{"formula": "AsGaIn2P2", "sg": "Cc, #9", "xc": "r2SCAN", "V/N [Å3/atom]": 24.6}
{"formula": "cesium iodide", "case": "(001) film, ~8 Å thick, outermost Cs replaced by K", "xc": "r2SCAN", "computed minimum direct band gap [eV]": 4.458}
{"formula": "BaMgSi", "sg": "P4/nmm", "xc": "r2SCAN", "density of states N(E) averaged over approximately EF ± 0.2 eV [states/eV per atom]": 0.094}
{"formula": "InGa2Al2As5", "sg": "Cm", "case": "(010) surface, 4.1 Å film", "xc": "LDA", "electron affinity [eV]": 3.78}
{"formula": "Ga3AlN4", "sg": "Cm", "case": "Fe substituting for Ga (site 1 of 3), 1 in 12", "xc": "r2SCAN", "computed width of the largest electronic gap close to EF [eV]": 1.554, "computed electronic gap between occupied and empty levels [eV]": 1.554, "measured": "Al0.25Ga0.75N (alloy, amorphous): optical gap = 4.1 eV (film, from transmission cutoff near 300 nm, UV-visible transmission)"}
{"formula": "Ga3In3P2Sb4", "sg": "P2, #3", "case": "Pb_In defect (next to 4 Sb), 1/6 substitution", "xc": "PBE", "remark": "doubtful", "energy of substitution [eV]": 0.67}
{"formula": "Ru4GeSi3", "sg": "R3", "xc": "PBE", "lattice constant a [Å]": 6.724, "lattice parameter c [Å]": 8.348}
{"formula": "titanium nitride (001) surface", "case": "film 8.3 angstroms in thickness", "xc": "LDA", "surface energy σ [J/m^2]": 1.75}